Calculated properties

InGaZnO₄ in a low-density amorphous state at 4.75 g/cm³, O atom (bonded to 1 In, 1 Ga and 1 Zn; to 1 Ga and 2 Zn without the defect; 2.65 Å from the defect) at an O vacancy (charge 0; the missing O was bonded to 2 In and 1 Ga; nearest metals In at 1.5 Å, Ga at 1.9 Å, Zn at 3.0 Å, In at 3.1 Å and Ga at 3.4 Å)
functional: HSE06 on r2SCAN geometries
remark: such values missed their lab check; a learned potential made the glass; includes a lasting rearrangement of the glass
quadrupole coupling C_Q of ¹⁷O: 5.36 MHz